DFT results

| Crystal | Symmetry | System | Theory | Remark | Result |
|---|---|---|---|---|---|
| CdHg5Te6 | C2 | - | HSE06@PBE | - | calculated bandgap 0.93 eV |
| ZrWGe2 | P-6m2 | - | DFT (LDA) | - | formation enthalpy -0.04 eV/atom |
| TaNb3Se8 | P2/m | - | r²SCAN+D3(BJ)-ATM | doubtful: it includes the strain energy of another functional's geometry | formation enthalpy -0.79 eV/atom |
| MoReS3Te | P3m1 | under an applied pressure of 2 GPa | PBE+D3(BJ) | - | length of lattice vector a 3.255 angstrom; c-axis lattice parameter 11.98 angstrom; volumetric mass density 7.644 g/cm^3; average nearest-neighbour interatomic distance 2.444 angstrom; minimum first-shell coordination distance d_min of Mo 2.398 angstrom; first-shell Mo bond distance (max.) 2.702 angstrom |
| TmCr2Rh2 | Fddd | - | DFT (PBE) | - | volume per atom 17.8 Å3/atom |
| InS | - | 2D sheet, +0.75% equibiaxial in-plane strain | DFT (PBEsol) | - | valence band maximum below the vacuum level 6.35 eV |
| LaBi | Fm-3m | on the lattice of LaSb | DFT (PBEsol) | without LO-TO splitting | highest Γ-point phonon frequency 120 cm-1 |
| CuInSiO4 | I212121 | - | DFT (PBEsol) | - | formation enthalpy -1.73 eV/atom |